Computed values

Bi2Ti2O7 [P32], (01-12) surface
functional: DFT (r2SCAN)
surface energy: 0.8 J/m²